Crystal  Space group  System  Method  Remark  Result
tetragonal LaCoSb2  P4/nmm  -  WC  -  D(E) averaged from about 0.2 eV below to about 0.2 eV above E_F 0.616 states/eV per atom; spin polarisation of the electronic states near the Fermi level 1.08 %; largest on-site spin moment 0.903 Bohr magnetons
orthorhombic V3WIr4  Imm2  -  BEEF-vdW  -  volume 14 Å³ per atom
trigonal MnPdPtO6  P312  -  B3PW91  -  largest on-site spin moment 2.994 Bohr magnetons
SiO2  P1  Mg substituting for Si (site 2 of 4), 1 in 8  TASK  -  cell spin magnetic moment 2 Bohr magnetons; largest on-site spin moment 0.641 Bohr magnetons; median optical transition energy 2.814 eV
orthorhombic CaLa3Te4  Cmmm  neutral Ca vacancy, 32-atom simulation cell, with respect to the elemental phases  r2SCAN+SOC  doubtful: it includes the strain energy of another functional's geometry  formation energy E_f 1.5 eV
monoclinic BaS2  C2/c  (010) slab, 7.0 Å thick layer  SCAN  doubtful: it includes the strain energy of another functional's geometry  γ_surf 0.7 J m-2
tetragonal NbPt6Sn  P4/mmm  neutral Pt-on-Sn antisite defect, 32-site supercell  DFT (PBEsol)  -  D(E) averaged from about 0.4 eV below to about 0.4 eV above E_F 0.566 states/eV per atom
rhombohedral BaPdAg2  R-3m  (11-20) slab, 4.6 Å thick layer  hybrid DFT (HSE06)  doubtful: it includes the strain energy of another functional's geometry  γ_surf 0.6 J m-2
tetragonal Ba3GaO5  I4/mcm  neutral Ba vacancy (8-fold site), 36-site supercell  OFR2  -  D(E) averaged from about 0.4 eV below to about 0.4 eV above E_F 1.173 states/eV per atom
orthorhombic SrV3O7  Pmmn  Cl dopant on an O site (2-fold site), 7.14% Cl doping  DFT (r2SCAN)  doubtful: two programs disagree under PBEsol  cell spin magnetic moment 7 Bohr magnetons; largest on-site spin moment 1.591 Bohr magnetons
hexagonal ZrO  -  Sb dopant on a Zr site (6-fold site), 5.56% Sb doping  DFT (r2SCAN)  -  cell parameter a 5.298 Å; unit cell dimension c 3.236 Å; mean distance between the dopant and its 6 nearest neighbours 2.459 Å; lattice volume change on a per-atom basis 1.891 %
chalcopyrite ZnSnSb2  -  -  sX-LDA  -  volume 31 Å³ per atom
rhombohedral SrNiCu2  R-3m  (11-20) slab, 6.2 Å thick layer  hybrid DFT (HSE06)  -  D(E) averaged from about 0.2 eV below to about 0.2 eV above E_F 0.457 states/eV per atom
orthorhombic Ir3RuO8  Immm  -  r2SCAN+rVV10  -  formation energy from the elements -1.1 eV atom⁻¹
InAl4P2As3  Cm  (010) surface, 8.0 Å film  hybrid DFT (HSE06)  -  VBM depth below vacuum 5.9 eV
tetragonal YRhPtSi2  I-4m2  neutral interstitial O atom, 25-site supercell  hybrid DFT (HSE06)  -  D(E) averaged from about 0.4 eV below to about 0.4 eV above E_F 0.371 states/eV per atom